barium titanium molybdenum oxide (Ba₅Ti₄MoO₁₅) (Cmmm) by r²SCAN+U -> electrons per atom (filled shells, O 2p) 5.1, band centre from the Fermi level (filled shells, O 2p) -3.58 eV
Sc₃SiSe (P2₁/m) by r²SCAN -> electrons per atom (filled shells, Sc 3d) 1.9, band centre from the Fermi level (filled shells, Sc 3d) -1.77 eV, electrons per atom (filled shells, Si 3p) 3.5, band centre from the Fermi level (filled shells, Si 3p) -2.28 eV, electrons per atom (filled shells, Se 4p) 4.7, band centre from the Fermi level (filled shells, Se 4p) -4.78 eV
cobalt vanadium oxide (CoVO₄) (Cmcm) by r²SCAN+U -> electrons per atom (filled shells, Co 3d) 7.1, band centre from the valence band top (filled shells, Co 3d) -2.28 eV, electrons per atom (filled shells, V 3d) 2.9, band centre from the valence band top (filled shells, V 3d) -3.49 eV, electrons per atom (filled shells, O 2p) 4.8, band centre from the valence band top (filled shells, O 2p) -3.01 eV
C13H12S2 (P21212) by r²SCAN+rVV10 -> electrons per atom (filled shells, C 2p) 3.1, electrons per atom (filled shells, H 1s) 0.7, band centre from the valence band top (filled shells, H 1s) -6.15 eV, electrons per atom (filled shells, S 3p) 4.1, band centre from the valence band top (filled shells, S 3p) -3.15 eV
magnesium zinc zirconium oxide (MgZnZrO₄) (Imma) by r²SCAN -> electrons per atom (filled shells, Zn 3d) 10, band centre from the valence band top (filled shells, Zn 3d) -4.11 eV, electrons per atom (filled shells, Zr 4d) 1.8, band centre from the valence band top (filled shells, Zr 4d) -3.12 eV, electrons per atom (filled shells, O 2p) 5.2, band centre from the valence band top (filled shells, O 2p) -2.02 eV
sodium bismuth manganese fluoride (NaBiMnF₆) (P3̄1c) by r²SCAN+U -> electrons per atom (filled shells, Bi 6s) 1.9, band centre from the valence band top (filled shells, Bi 6s) -8.52 eV, electrons per atom (filled shells, Bi 6p) 0.9, band centre from the valence band top (filled shells, Bi 6p) -5.48 eV, electrons per atom (filled shells, Mn 3d) 5.1, band centre from the valence band top (filled shells, Mn 3d) -1.72 eV
intermetallic ScNiZnIn (F4̄3m) by r²SCAN -> electrons per atom (filled shells, In 5s) 1.3, band centre from the Fermi level (filled shells, In 5s) -6.63 eV, electrons per atom (filled shells, In 5p) 3.0, band centre from the Fermi level (filled shells, In 5p) -3.14 eV
BaUMoO6 (C2/c) by r²SCAN+U -> electrons per atom (filled shells, Ba 5p) 5.9, band centre from the valence band top (filled shells, Ba 5p) -11.74 eV, electrons per atom (filled shells, U 6d) 1.7, band centre from the valence band top (filled shells, U 6d) -4.78 eV, electrons per atom (filled shells, U 5f) 2.4, band centre from the valence band top (filled shells, U 5f) -3.12 eV
CoMgGeO₄ (Imma) by r²SCAN+U -> electrons per atom (filled shells, Co 3d) 7.2, band centre from the valence band top (filled shells, Co 3d) -2.54 eV, electrons per atom (filled shells, Ge 4s) 0.6, band centre from the valence band top (filled shells, Ge 4s) -8.56 eV, electrons per atom (filled shells, Ge 4p) 0.9, band centre from the valence band top (filled shells, Ge 4p) -5.78 eV
yttrium nickel ruthenium germanide (Y₂Ni₄RuGe₃) (P4̄m2) by r²SCAN -> electrons per atom (filled shells, Y 4d) 2.1, band centre from the Fermi level (filled shells, Y 4d) -2.70 eV, electrons per atom (filled shells, Ni 3d) 8.8, band centre from the Fermi level (filled shells, Ni 3d) -2.28 eV, electrons per atom (filled shells, Ru 4d) 7.4, band centre from the Fermi level (filled shells, Ru 4d) -2.81 eV
tin bromide (SnBr₂) (Pnma) by r²SCAN+rVV10 -> electrons per atom (filled shells, Sn 5s) 1.9, band centre from the valence band top (filled shells, Sn 5s) -4.85 eV, electrons per atom (filled shells, Sn 5p) 1.5, electrons per atom (filled shells, Br 4p) 5.3, band centre from the valence band top (filled shells, Br 4p) -2.12 eV
Nd₂OSeF₂ (P6₃/m) by r²SCAN -> electrons per atom (filled shells, Nd 5d) 1.3, band centre from the valence band top (filled shells, Nd 5d) -3.46 eV, electrons per atom (filled shells, O 2p) 4.8, band centre from the valence band top (filled shells, O 2p) -2.53 eV, electrons per atom (filled shells, Se 4p) 4.8, band centre from the valence band top (filled shells, Se 4p) -1.07 eV
NdMnGe (P4/nmm) by r²SCAN -> electrons per atom (filled shells, Ge 4p) 3.4, band centre from the Fermi level (filled shells, Ge 4p) -2.55 eV
ZrAl3-type TlPd₃ by r²SCAN -> electrons per atom (filled shells, Pd 4d) 9.4, band centre from the Fermi level (filled shells, Pd 4d) -2.33 eV, electrons per atom (filled shells, Tl 6s) 1.3, band centre from the Fermi level (filled shells, Tl 6s) -7.01 eV, electrons per atom (filled shells, Tl 6p) 1.8, band centre from the Fermi level (filled shells, Tl 6p) -3.45 eV
intermetallic ScPdAuSn (F4̄3m) by r²SCAN -> electrons per atom (filled shells, Sc 3d) 1.9, band centre from the Fermi level (filled shells, Sc 3d) -2.57 eV, electrons per atom (filled shells, Pd 4d) 9.4, band centre from the Fermi level (filled shells, Pd 4d) -3.19 eV, electrons per atom (filled shells, Au 5d) 9.6, band centre from the Fermi level (filled shells, Au 5d) -5.43 eV
Al₂Ga₂GeO₈ (C2/m) by r²SCAN -> electrons per atom (filled shells, Ge 4s) 0.6, band centre from the valence band top (filled shells, Ge 4s) -7.74 eV, electrons per atom (filled shells, Ge 4p) 1.0, band centre from the valence band top (filled shells, Ge 4p) -4.53 eV, electrons per atom (filled shells, O 2p) 5.0, band centre from the valence band top (filled shells, O 2p) -2.79 eV